Computed values

Formula & System & Functional & Remark & Result \\
\hline
bare Ru(0001) & reaction TiCl4 → TiCl4* (between the inhibitors) at a full inhibitor layer of bis(dimethylamino)dimethylsilane (bound by SiMe2(NMe2)2 → SiC6H17N2* + ½ H2; 1.9 per nm²), 1.57 nm² cell & r²SCAN+rVV10 & not checked against measurements; other bonds change too; the inhibitors move aside, over an unknown barrier & reaction energy to the adsorbed products, relative to the separated reactants -2.30 eV \\
decomposition of adsorbed BH2OH to adsorbed BH2 and adsorbed OH on the Mo(321) surface & - & rev-vdW-DF2 & not checked against measurements & reaction energy E_rxn, non-interacting separate adsorbates -1.02 eV \\